Computed values

At the DFT-PBEsol level, monoclinic BeCuGaSe3 in Cm (remark: doubtful) shows a static dielectric constant of 12.
At the hybrid DFT (HSE06) level, a neutral He interstitial defect in monoclinic ScCuSnS3 in P21/m (36-atom host supercell, chemical potentials taken from the elemental phases) (remark: doubtful: it includes the strain energy of another functional's geometry) shows a formation energy of 0.8 eV.
According to DFT (r2SCAN), a sheet of Ge2Sb2Se5 in P-3m1 (1 layer) has an electron affinity of 4.5 eV.
At the DFT (r2SCAN) level, tetragonal Cr5Al (101) in P4/mmm (8.2 Å thick) (remark: doubtful) shows a net magnetic moment of 0.6 μB/atom.
According to hybrid DFT (HSE06), orthorhombic YScAl2O6 in Pmn21 has a volume of 10 Å³/atom.
At the DFT-PBEsol level, a neutral In-site vacancy in trigonal Au2Ag7InSn2 in P3m1 (48-atom host supercell, chemical potentials taken from the elemental phases) (remark: doubtful) shows a formation energy of 0.2 eV.
At the DFT-PBEsol level, scheelite-type YAsO4 shows a mean electronic relative permittivity of 4.080, a long-wavelength refractive index (mean over directions) of 2.020 and a birefringence (extraordinary less ordinary index) of -0.043.
According to hybrid DFT (HSE06), orthorhombic BaMgS2 (001) in Pnma (13.8 Å thick) has a mean distance to the nearest neighbour of 2.599 Å, a distance between the film's outermost nuclei of 12.26 Å and a shortest distance between two atoms of 2.366 Å.
At the DFT (r2SCAN) level, orthorhombic Mo2Ir5Pt in Amm2 shows a density of 19.19 g/cm³, a mean distance to the nearest neighbour of 2.714 Å, a lattice constant a of 4.413 Å, a lattice constant b of 5.536 Å, a lattice constant c of 9.548 Å and a mean distance from Ir to its 12 nearest neighbours of 2.742 Å.
At the r2SCAN+SOC level, the (11-20) surface of CaPtAs in P-6m2 (4.2 Å film) (remark: doubtful: it includes the strain energy of another functional's geometry) shows a surface energy of 0.9 J/m2.
According to rMS-RPBEl, a thin film exposing the (110) face of ordered PdIn0.5Al0.5 (thickness ≈ 9 Å, Hf substituted for the outermost Al) has a density of states within about 0.2 eV of the Fermi level of 0.563 states/eV per atom.
According to HISS, tetragonal MgLa2Rh3Ge4 in P-4m2 has a density of states within about 0.4 eV of the Fermi level of 0.447 states/eV per atom.
According to MACE-MPA-0 (machine-learned potential), cubic TaMnCoGa in F-43m has a bulk modulus of 205 GPa.
At the DFT-PBEsol level, a neutral Au vacancy (next to 4 Au and 2 Sn) in Ca2Au8Sn in P-1 (33-atom cell, from the pure elements) shows a formation energy of 1.2 eV.
According to r2SCAN-L, tetragonal Zr4NiGa (101) in P4/mcc (8.2 Å thick) has a work function of 3.5 eV.
At the r2SCAN+D3(BJ) level, triclinic Sr3Ga3N5 in P-1 shows a theoretical widest gap near the Fermi level of 1.904 eV and a theoretical gap between filled and empty levels of 1.904 eV.